According to r²SCAN + Kubo-Greenwood on PBEsol geometries, aluminum atoms randomly occupying cobalt lattice sites in CoAl in Pm-3m (Mott two-current model, 6.1 in every 100 lattice sites, equivalent to 12% of Co sites, spins initialized ferromagnetically, lattice vibrations neglected, direction-averaged) (remark: spin mixing could raise it; this functional tends to overestimate metals' moments) has a residual resistivity ρ0 of 62.5 μΩ·cm and a ratio of residual resistivity ρ0 to defect content of 10 μΩ cm per % of sites. At the r²SCAN+rVV10 level, a hexagonal wurtzite Al0.67Sc0.33N(0001) slab between the Ti-terminated (111) surfaces of two TiN electrodes shorted together (8 cation planes thick, ordered alloy with zigzag chains of the rarer cation, rock-salt TiN strained to fit the film, abrupt single-domain model, with 1/3 N removed and 1/3 O added for each outermost cation at its top interface, polarized toward the top interface) (remark: not checked against measurements; the electrode is strained by up to 5.6%; includes any change in the interface's reconstruction) shows an energy change from the stoichiometric interface, relative to N2 and O2 at 0 K, uncorrected of -3.08 eV per N replaced. According to r²SCAN with HSE06 band edges, a Ba(B) center in cubic BP (remark: unreliable, as a larger cell changes the relaxation energy greatly; this method missed its lab check on levels) has a dFC (hole capture, initial charge state -1) of 0.16 eV and an average phonon energy ⟨ħω⟩ for hole trapping at a defect of charge -1 of 52 meV. At the rev-vdW-DF2//r²SCAN+rVV10 level, AlEt3 adsorbed on fluorinated bixbyite In2O3(111), with 3.4 bridging F per nm² (coverage 0.56 per nm², reacted: its Al on 1 F and 1 O, rearranged, and in the adsorbate 1 Al-C bond opened and 1 C-C bond formed, and in the surface 1 In-F bond opened) (remark: not checked against measurements; electrons probably enter the slab's conduction band, so it's sensitive to the cell and method; counts from the monomer, though the vapour can be largely dimers; other products may be lower) shows a reaction energy for chemisorption from the gas, with reaction at the surface (negative = exothermic) of -3.88 eV. According to DFT-r2SCAN, B(Ga)–S(N) in wurtzite GaN (charge +1, Cs symmetry, local vibrational mode: the 7th highest of 8, mostly of atoms other than the defect's B, in a phonon gap) (remark: its lab check passed, but had no case like this) has a ¹¹B→¹⁰B isotope shift of the harmonic frequency for the defect's B atom of 0.5 1/cm and a Δω_harm (³²S → ³⁴S, one S at 2.09 Å from the defect B atom) of -8.0 1/cm. At the DFT-HSE06 level, interstitial hydrogen in amorphous indium–gallium–tin–zinc oxide, In:Ga:Sn:Zn = 2:1:1:2 (independent structural model 4 with 145 atoms) (remark: a learned potential made the glass; the activation energy is too high, to judge by measurements on In-Ga-Zn oxides) shows a long-range migration barrier from the lowest-energy site, charge state +1 of 1.37 eV. According to r²SCAN+rVV10//rev-vdW-DF2, SiHCl3(ads) → SiCl3(ads) + H(ads) on Mo3Si(110) (Si termination, I precoverage 5.9 nm⁻²) (slab area 1.35 × 10⁻¹⁴ cm² per cell) (remark: the same calculation in rev-vdW-DF2 missed its lab check on clean surfaces' barriers; the barrier may be too high, as the path starts above the reactants' lowest state; the layer rearranges into a higher form than its reference, and a lower one may exist) has an intrinsic activation energy of the surface step, from the adsorbed reactant of 1.78 eV and a transition-state energy referenced to the vapour-phase reactant of 1.45 eV. At the DFT-r2SCAN level, amorphous Ni55W45 with one Ni atom replaced by Be (unweighted average over sites) (remark: a learned potential made the glass) shows a magnetic moment on Be of 0 Bohr magnetons and a first-neighbour distance of the Be atom of 2.23 Å. According to transition-state theory on r²SCAN+rVV10, the reaction O-Fe(C5H5)* + N2H4 → O-Fe(NHNH2)* + CpH (co-reactant's ligand exchange; following O-H* + FeCp2 → O-Fe(C5H5)* + CpH; the grafted Fe is bonded to one O and one OH of the surface) on silanol-terminated SiO2(101) in the α-cristobalite structure, αOH = 4.9 OH/nm² (single silanols only) (slab model with a 1.63 nm² lateral cell) (remark: this method missed its lab check on barriers; a lower path may exist; the products lie above the transition state) has a log10 of the rate constant in s⁻¹ from the adsorbed state at 400 °C of 2.7. At the optB88-vdW//rev-vdW-DF2 level, the reaction RhCp(CO)2* → Rh(CO)2* + (Cp)* on Rh(211) precovered with 7.9 O per nm² (slab area 1.78 × 10⁻¹⁴ cm² per cell) (remark: the same calculation in rev-vdW-DF2 missed its lab check on clean surfaces' barriers; the layer rearranges into a higher form than its reference, and a lower one may exist) shows a transition-state energy referenced to the vapour-phase reactant of -1.56 eV. According to rev-vdW-DF2 on r²SCAN+rVV10 geometries, the reaction Sn-O + H2O → Sn-OH + H-O of one molecule with one Sn-O bond in amorphous SnO2 (at one 2.04 Å bond picked as typical, with the attacked Sn bonded to 7 O, and the leaving O to 3 Sn at angles of 109° and 133° to the bond) (remark: barely checked against measurements; a learned potential made the glass; other bonds change too; probably about 0.2 eV too low, to judge by coupled cluster on molecules; the search is unsure in glasses with a metal; includes the molecule's move from another atom, where it may react more easily) has an activation barrier ΔE‡ referenced to the molecule's most stable precursor state at the bond of 1.59 eV. At the HSE06 on r²SCAN+rVV10 geometries level, Hf0.5Zr0.5O2 in the monoclinic P21/c structure with 3.12% O-site vacancies, uncompensated (εxx = εyy = +2% referred to the polar phase's (111) plane, this phase's own lowest-energy orientation, one SQS realization, Hf16Zr16O62) (remark: not checked against measurements) shows a highest occupied state relative to that of the polar Pca2_1 film (anion alignment) of 0.40 eV and a conduction-band-minimum shift from the polar Pca21 film's value, anion-aligned of 0.05 eV.